Calculated properties

Crystal & Symmetry & Case & Method & Remark & γ$_{surf}$ [J/m2] \\
\hline
Mg2Pd & I4/mcm & (101) surface, 6.3 Å film & r2SCAN+SOC & doubtful: it includes the strain energy of another functional's geometry & 1.09 \\
VMo4Si3 & I4/mcm & (101) surface, 10.7 Å film & SevenNet-l3i5 (machine-learned potential) & - & 2.29 \\
Ca$_{2}$MgO$_{3}$ & P$\bar{3}$m1, no. 164 & (11$\bar{2}$0) surface, 6.5 Å film & rev-vdW-DF2 & doubtful: it includes the strain energy of another functional's geometry & 1.62 \\
CaHOF & Pmn2$_{1}$, no. 31 & (100) surface, 5.3 Å film & HSE06 & - & 0.85 \\
MgCdZnSe$_{3}$ & Imm2, no. 44 & (010) surface, 4.2 Å film & PBEsol+D3(BJ) & doubtful: it includes the strain energy of another functional's geometry & 0.54 \\
Sc$_{2}$BiO$_{2}$ & I4/mmm, no. 139 & (101) surface, 3.5 Å film & r2SCAN+D3(BJ)-ATM & - & 0.96 \\
Ag$_{3}$Te & P6$_{3}$/mmc, no. 194 & (11$\bar{2}$0) surface, 9.2 Å film & optB86b-vdW & doubtful: it includes the strain energy of another functional's geometry & 0.60 \\
MgLaPd$_{4}$In$_{2}$ & R$\bar{3}$m, no. 166 & (11$\bar{2}$0) surface, 6.8 Å film & PET-OMAD-S (machine-learned potential) & - & 1.05 \\
KNa$_{2}$P & Pmmn, no. 59 & (100) surface, 14.7 Å film & r2SCAN & - & 0.50 \\
BaMo$_{3}$Te$_{3}$ & P6$_{3}$/m, no. 176 & (0001) surface, 11.4 Å film & PBEsol & - & 0.86 \\
Zr$_{2}$VCN$_{2}$ & Imm2, no. 44 & (010) surface, 4.5 Å film & r2SCAN & doubtful: it includes the strain energy of another functional's geometry & 1.39 \\
Fe$_{2}$Ga$_{3}$ & P$\bar{3}$m1, no. 164 & (0001) surface, 9.8 Å film & MACE-MPA-0 (machine-learned potential) & - & 1.30 \\
Pt$_{2}$Cu$_{3}$Al$_{2}$ & R3m, no. 160 & (11$\bar{2}$0) surface, 5.5 Å film & HSE06 & doubtful: it includes the strain energy of another functional's geometry & 1.46 \\
LaRhIn & P$\bar{6}$2m, no. 189 & (10$\bar{1}$0) surface, 13.1 Å film & r2SCAN & - & 1.06 \\
Mg$_{5}$In$_{2}$Ga & I4/mmm, no. 139 & (100) surface, 11.1 Å film & SOGGA & doubtful: it includes the strain energy of another functional's geometry & 0.80 \\
TiTaMo3 & Fmm2 & (010) surface, 9.1 Å film & r2SCAN+SOC & doubtful: it includes the strain energy of another functional's geometry & 2.62 \\
CoAl2Si2 & C2/m & (010) surface, 5.5 Å film & r2SCAN & - & 1.48 \\
CsHgBiF6 & P312 & (11-20) surface, 12.5 Å film & LDA & doubtful: it includes the strain energy of another functional's geometry & 0.37 \\
Pb$_{2}$CdS$_{3}$ & Imm2, no. 44 & (100) surface, 10.6 Å film & r2SCAN & - & 0.48 \\
CaCuBi & P-62m & (10-10) surface, 18.6 Å film & r2SCAN & - & 0.70 \\
MgScPt & P$\bar{6}$2m, no. 189 & (10$\bar{1}$0) surface, 6.1 Å film & PBEsol & - & 1.38 \\
K$_{5}$AuCl$_{4}$ & C2/m, no. 12 & (010) surface, 8.9 Å film & LDA & doubtful: it includes the strain energy of another functional's geometry & 0.40 \\
Ag$_{4}$CuIn & P4/mmm, no. 123 & (110) surface, 6.3 Å film & LDA & doubtful: it includes the strain energy of another functional's geometry & 1.15 \\
Y$_{4}$PdZn$_{2}$Al & R$\bar{3}$m, no. 166 & (10$\bar{1}$0) surface, 4.3 Å film & r2SCAN & - & 1.25 \\
CsCl-type GdAl & - & (110) surface, 5.1 Å film & MACE-MPA-0 (machine-learned potential) & - & 0.98 \\
Cd6S5Te & C2 & (100) surface, 12.6 Å film & r2SCAN & - & 0.45 \\
SrY$_{2}$F$_{8}$ & C2, no. 5 & (001) surface, 10.3 Å film & HSE06 & - & 0.44 \\
PdSnS & Pca2$_{1}$, no. 29 & (010) surface, 18.3 Å film & PET-MAD-S 1.6 (machine-learned potential) & - & 0.87 \\
BaSrMgAs$_{2}$ & Cmc2$_{1}$, no. 36 & (010) surface, 17.3 Å film & HISS+SOC & doubtful: it includes the strain energy of another functional's geometry & 0.70 \\
CaPd$_{4}$Ga$_{2}$Al & R$\bar{3}$m, no. 166 & (10$\bar{1}$0) surface, 3.7 Å film & AM05 & doubtful: it includes the strain energy of another functional's geometry & 1.38 \\
Ti$_{4}$TaN$_{4}$ & I4/m, no. 87 & (100) surface, 13.3 Å film & HSE06 & doubtful: it includes the strain energy of another functional's geometry & 2.42 \\
Ta7Ir6 & R-3m & (10-11) surface, 13.4 Å film & r2SCAN & - & 2.96 \\